InSc2O in P63/mmc, temperature: 300, grain: 20 | DFT (r2SCAN) (remark: without scattering by electrons; metallic, and in good metals electrons carry most of the heat; the lattice part leaves out scattering by electrons, so may be too high) | max. principal κL (300 K, BTE, r2SCAN): 11.31 W/mK | r2SCAN-BTE orientationally averaged lattice thermal conductivity at 300 K in the isotopically pure limit: 9.98 W/mK | a-axis lattice thermal conductivity at 300 K (r2SCAN, phonon BTE): 11.31 W/mK | lattice thermal cond. κ_latt ∥ b (T = 300 K, r2SCAN, Boltzmann eq.): 11.31 W/mK | κL along c at 300 K (r2SCAN-BTE): 7.25 W/mK
Ba2AsI in R-3m | r2SCAN+rVV10 | a-axis lattice thermal conductivity at 300 K (r2SCAN, phonon BTE): 2.32 W/mK | lattice thermal cond. κ_latt ∥ b (T = 300 K, r2SCAN, Boltzmann eq.): 2.32 W/mK | κL along c at 300 K (r2SCAN-BTE): 1.55 W/mK | r2SCAN BTE mean free path Λ50 at 50% thermal conductivity accumulation at 300 K: 15.4 nm | r2SCAN-BTE orientationally averaged lattice thermal conductivity at 300 K in the isotopically pure limit: 2.07 W/mK | τ_4ph⁻¹/τ_tot⁻¹ for heat-carrying modes (r2SCAN-BTE, T = 300 K): 17.0 %